| Compound | Space group | System | Functional | Result |
|---|---|---|---|---|
| Co<sub>4</sub>Pt<sub>5</sub>Ni | P2/m | - | PET-OMat-S (machine-learned potential) | shear modulus (Hill average) 95.91 GPa; Young's modulus (Hill average) 240.8 GPa; Poisson's ratio (Hill average) 0.255; longitudinal speed of sound in a polycrystal 4.308 km/s; transverse speed of sound in a polycrystal 2.470 km/s; elastic Debye temperature 343.8 K |
| MgZn<sub>2</sub>O<sub>3</sub> | P3m1 | - | DFT-PBEsol | shear modulus (Hill average) 42.39 GPa; Young's modulus (Hill average) 115.2 GPa; elastic constant C11 199.8 GPa; elastic constant C12 115.8 GPa; elastic constant C13 101.0 GPa |
| HgBe3S3Te | P3m1 | - | PET-MAD-S 1.6+D3(BJ) (machine-learned potential) | shear modulus (Hill average) 35.28 GPa; Young's modulus (Hill average) 90.72 GPa; elastic constant C11 110.8 GPa; elastic constant C12 42.65 GPa; elastic constant C13 41.42 GPa; elastic constant C33 174.6 GPa |
| CaY<sub>2</sub>O<sub>4</sub> | Fd-3m | - | AM05 | shear modulus (Hill average) 46.71 GPa; Young's modulus (Hill average) 123.1 GPa; elastic constant C11 155.4 GPa; elastic constant C12 91.43 GPa; elastic constant C44 60.18 GPa |
| Ag5Sn | R32 | - | PET-OMat-S (machine-learned potential) | shear modulus (Hill average) 21.42 GPa; Young's modulus (Hill average) 58.81 GPa; elastic constant C11 103.1 GPa; elastic constant C12 67.48 GPa; elastic constant C13 57.99 GPa; elastic constant C33 120.2 GPa |
| Li<sub>2</sub>CaGe | Fm-3m | - | rev-vdW-DF2 | shear modulus (Hill average) 29.18 GPa; Young's modulus (Hill average) 70.13 GPa; elastic constant C11 69.97 GPa; elastic constant C12 23.80 GPa; elastic constant C44 34.13 GPa; Poisson's ratio (Hill average) 0.202 |
| Cs3NbO8 | I-42m | on the lattice of Rb3NbO8 | MACE-MPA-0 (machine-learned potential) | shear modulus (Hill average) 18.16 GPa; Young's modulus (Hill average) 49.16 GPa; elastic constant C11 96.39 GPa; elastic constant C12 57.17 GPa; elastic constant C13 35.90 GPa; elastic constant C33 69.04 GPa |
| RbMgCrCl<sub>6</sub> | P312 | - | PET-OMat-S (machine-learned potential) | shear modulus (Hill average) 8.67 GPa; Young's modulus (Hill average) 22.40 GPa; elastic constant C11 40.38 GPa; elastic constant C12 15.24 GPa; elastic constant C13 10.39 GPa; elastic constant C33 20.46 GPa |